Calculated properties

crystal, symmetry, system, method, remark, work function [eV]
La2RuCo3, P63/mmc, "(10-10) surface, 4.4 Å film", HSE06, doubtful, 2.3
Ag2AlTe3, Cc, "(010)-oriented surface, 6.6-Å-thick slab", r2SCAN+SOC, -, 5.6
VSnS4, Imma, "(110)-oriented surface, 4.9-Å-thick slab", LDA, -, 5.5
Pd6AuIn8, R-3, "(0001) surface, 11.0 Å film", r²SCAN, -, 4.2